DFT-PBEsol predicts that the (11-20) surface of PdNiCuIn2 (space group P3m1) (4.3 Å film) has a surface energy σ of 1.13 J/m². HSE06+D3 predicts that a sheet of Mo2SSe2Te (space group Cm) (2 layers) has an energy of cleavage of 0.34 J/m². DFT-r2SCAN gives monoclinic F6SrZn2 (space group C2/m, no. 12) an electron effective mass of 0.55 m_e. r2SCANh gives monoclinic ordered K2PdTe0.5Se1.5 (space group Cm, no. 8) a calculated band-gap energy of 1.75 eV.